Calculations on Sn3F8 (tritin octafluoride) (P21/c) with HSE06 hybrid DFT yield a computed least direct gap of 4.65 eV, a computed band gap with spin-orbit coupling of 4.49 eV and a computed least direct gap with spin-orbit coupling of 4.64 eV.
Calculations on Ba7Ir6O19 (C2/m) with HSE06 hybrid DFT yield a mean electron effective mass of 10.00 m_e.
Calculations on Ni2Pt3 intermetallic (P-1) with r2SCAN meta-GGA yield a magnetisation of 0.49 T and a spin polarisation at Fermi level of -58 %.
Calculations on BaMgB2O5 (P21/c) with r²SCAN shifted to the HSE06 gap yield a refractive index at long wavelengths of 1.67, an electronic permittivity of 2.78, a refractive index at 589 nm of 1.68, a birefringence at long wavelengths of 0.057, a birefringence at 589 nm of 0.060 and a Abbe number of 66.
With r2SCAN meta-GGA, we obtain for ScTi3Rh12 intermetallic (P4/mmm) a reflectance (450 nm) of 65 %, a reflectance (550 nm) of 64 %, a reflectance (633 nm) of 67 % and a reflectance (650 nm) of 67 %.
Calculations on NiPt3 (P4/mmm) with r2SCAN meta-GGA yield a shear modulus of 94.8 GPa, a Young's modulus of 253 GPa, a Poisson ratio of 0.33, a density of 18.8 g/cm³, a hydrostatic bulk modulus of 253 GPa and a universal anisotropy index of 0.35.
Calculations on the tungsten aluminum germanide WAlGe (P3212) with r2SCAN meta-GGA yield a reflectance (450 nm) of 46 %, a reflectance (550 nm) of 44 %, a reflectance (633 nm) of 46 % and a reflectance (650 nm) of 46 %.
Calculations on LaAgGa2 intermetallic (Cmcm) with r2SCAN meta-GGA yield a resistivity times mean free path along worst axis of 31.1 ×10⁻¹⁶ Ω m².
Calculations on Nd4Mg3Co2 intermetallic (P2/m) with r2SCAN meta-GGA yield a largest spin moment within a sphere without 4f moments of 1.35 μB.
Calculations on Y2CuZn3 intermetallic (Pmm2) with r2SCAN meta-GGA yield a shear modulus of 33.4 GPa, a Young's modulus of 87.5 GPa, a Poisson ratio of 0.31, a density of 6.20 g/cm³, a hydrostatic bulk modulus of 72.6 GPa and a universal anisotropy index of 0.50.
Calculations on Y6PtTe3Se2 (C2/m) with r²SCAN+rVV10 yield a states at the Fermi level per eV per atom of its element (Y 4d) of 0.70, a states at the Fermi level per eV per atom of its element (Pt 5d) of 0.12, a states at the Fermi level per eV per atom of its element (Te 5s) of 0.005, a states at the Fermi level per eV per atom of its element (Te 5p) of 0.088 and a states at the Fermi level per eV per atom of its element (Se 4p) of 0.046.
With r²SCAN+U+rVV10, we obtain for the cesium silver molybdenum chloride CsAgMoCl6 (P312) a mean spins with what they induce (Mo) of 2 μB.